Calculated properties

## Bi2ZnHfCs4Te2 in #49
r²SCAN results
calculated E_g (direct): 0.62 eV
calculated E_g (with SOC): 0.45 eV